DFT-HSE06 predicts that Au at the Ti position in tetragonal strontium titanate (charge -2, spin 1/2, about C1 symmetry, nucleus: Ti with 6 O at 1.82 to 2.07 Å, 3.9 Å from the atom with the most spin) (remark: hardly checked against measurements for such a metal; this charge is never the stable one; some of the distortion may be the host's own) has a ⁴⁷Ti hyperfine matrix eigenvalue with the smallest absolute value of -4.12 MHz, an intermediate-magnitude principal value of the ⁴⁷Ti hyperfine tensor of -4.43 MHz, a principal value of A(⁴⁷Ti) with the largest magnitude of -7.87 MHz and a core spin-polarisation contribution to the ⁴⁷Ti Fermi contact term of 1.83 MHz.